Computed values

tetragonal Zr$_4$IrGa [I422]; HSE06; mean density of states in a window of roughly ±0.2 eV centred on E$_F$: 0.626 states/eV per atom
tetragonal CuIn$_3$P$_2$S$_2$ [P$\bar{4}$m2], Cl$_{S}$ center, 1 in 8; HSE06; calculated width of the largest electronic gap close to E$_F$: 0.999 eV; calculated electronic gap between occupied and empty levels: 0.000 eV